Calculated properties

| compound | space group | case | method | volume [Å³/atom] |
|---|---|---|---|---|
| K3H2F | Immm | at 1.5 GPa | optB88-vdW | 19.5 |